r²SCAN+U predicts that NiFePa2O8 (I-4) has a density-of-states mass of conduction electrons of 18 m_e, an electron effective density of states (Nc) at 300 K of 1.9e+21 cm⁻³, an E(next same-spin CB) − E(lowest CB) of 0.00 eV, an exchange splitting between the conduction band minima of the two spin channels of 1.17 eV, a mh of 1.2 m_e and a m*_DOS,h of 0.70 m_e. r²SCAN+U+rVV10 gives orthorhombic PbCuMn2Cl8 (No. 65) a density-of-states mass of conduction electrons of 5.4 m_e, an electron effective density of states (Nc) at 300 K of 3.1e+20 cm⁻³, an E(next same-spin CB) − E(lowest CB) of 3.41 eV, a mh of 1.3 m_e, a m*_DOS,h of 3.8 m_e and an effective density of states in the valence band at 300 K of 1.9e+20 cm⁻³. r²SCAN+U gives monoclinic Cu2NiAsO6 (No. 15) a density-of-states mass of conduction electrons of 9.5 m_e, an electron effective density of states (Nc) at 300 K of 7.3e+20 cm⁻³, an E(next same-spin CB) − E(lowest CB) of 0.51 eV, a mh of 3.9 m_e, a m*_DOS,h of 3.6 m_e and an effective density of states in the valence band at 300 K of 1.7e+20 cm⁻³. r²SCAN predicts that Yb2SiO4(CO3) (P-1) has a density-of-states mass of conduction electrons of 31 m_e, an electron effective density of states (Nc) at 300 K of 4.4e+21 cm⁻³, an E(next same-spin CB) − E(lowest CB) of 0.00 eV, a mh of 13 m_e, a m*_DOS,h of 8.6 m_e and an effective density of states in the valence band at 300 K of 6.3e+20 cm⁻³. r²SCAN predicts that trigonal KAgSeO4 (No. 159) has a density-of-states mass of conduction electrons of 0.49 m_e, an electron effective density of states (Nc) at 300 K of 8.6e+18 cm⁻³, an energy separation to the next conduction band of 1.12 eV, a mh of 3.1 m_e, a m*_DOS,h of 11 m_e and an effective density of states in the valence band at 300 K of 9.6e+20 cm⁻³. r²SCAN+rVV10 predicts that C10H10F6N2O4 (P21/c) has a density-of-states mass of conduction electrons of 11 m_e, an electron effective density of states (Nc) at 300 K of 9.6e+20 cm⁻³, an energy separation to the next conduction band of 0.00 eV, a mh of 4.2 m_e, a m*_DOS,h of 8.3 m_e and an effective density of states in the valence band at 300 K of 5.9e+20 cm⁻³. r²SCAN+rVV10 gives triclinic C16H16Cl2N4O6 (No. 2) a density-of-states mass of conduction electrons of 4.5 m_e, an electron effective density of states (Nc) at 300 K of 2.4e+20 cm⁻³, an energy separation to the next conduction band of 0.21 eV, a mh of 4.6 m_e, a m*_DOS,h of 5.6 m_e and an effective density of states in the valence band at 300 K of 3.3e+20 cm⁻³. r²SCAN predicts that RaWO4 (I41/a) has a density-of-states mass of conduction electrons of 3.8 m_e, an electron effective density of states (Nc) at 300 K of 1.8e+20 cm⁻³, an energy separation to the next conduction band of 0.00 eV, a mh of 5.1 m_e, a m*_DOS,h of 12 m_e and an effective density of states in the valence band at 300 K of 1.1e+21 cm⁻³.